Compound & Symmetry & System & Theory & Remark & Formation energy [eV] \\
\hline
Ni$_{5}$CoFeMn & P4/mmm, tetragonal & neutral vacancy on the Co sublattice, 32-atom supercell, elemental reference states & MACE-MPA-0 (machine-learned potential) & - & 1.60 \\
cubic AlP & - & neutral vacancy on the P sublattice, 54-atom host supercell, P-rich regime & PBE+D3(BJ) & doubtful: it includes the strain energy of another functional's geometry & 4.68 \\
ordered InP$_{0.5}$As$_{0.25}$Sb$_{0.25}$ & Amm2, orthorhombic & neutral In-on-Sb antisite, 32-atom supercell, elemental reference states & r²SCAN+D4 & doubtful: it includes the strain energy of another functional's geometry & 1.54 \\
WNbS$_{4}$ & P$\bar{6}$m2, hexagonal & neutral vacancy on the Nb sublattice, 24-atom supercell, elemental reference states & MACE-MPA-0 (machine-learned potential) & doubtful: it includes the strain energy of another functional's geometry & 5.72 \\
Cs3NbO8 & I-42m & neutral Cs vacancy (12-fold site), 48-atom cell, from the pure elements & r²SCAN+D3(BJ) & doubtful: it includes the strain energy of another functional's geometry & 4.54 \\
rock-salt InN & - & neutral vacancy on the In sublattice, 32-atom host supercell, N-rich regime & GGA-PBEsol & - & 4.23 \\
ordered TiTa$_{0.5}$Nb$_{0.5}$Si$_{4}$ & Cm, monoclinic & neutral vacancy on the Si sublattice (site 2 of 6), 24-atom supercell, elemental reference states & PET-MAD-S 1.6 (machine-learned potential) & - & 0.12 \\
Pb$_{3}$SnSe$_{4}$ & Pm$\bar{3}$m, cubic & neutral vacancy on the Sn sublattice, 32-atom supercell, elemental reference states & GGA-PBEsol & - & 1.53 \\
ordered GeS$_{0.5}$Te$_{0.5}$ & Cm, monoclinic & neutral vacancy on the Ge sublattice (site 1 of 2), 36-atom supercell, elemental reference states & r²SCAN & doubtful: it includes the strain energy of another functional's geometry & 0.09 \\
IrTiSi & Pnma, orthorhombic & neutral Si-on-Ir antisite, 24-atom supercell, elemental reference states & GGA-PBEsol & - & 1.60 \\
SiSe$_{2}$ & Ibam, orthorhombic & neutral vacancy on the Se sublattice, 48-atom host supercell, Si-rich regime & r²SCAN+D3(BJ) & doubtful: it includes the strain energy of another functional's geometry & 1.59 \\
HfTaNbC3 & P3m1 & neutral H interstitial, 24-atom cell, from the pure elements & PET-OMat-S (machine-learned potential) & - & 1.39 \\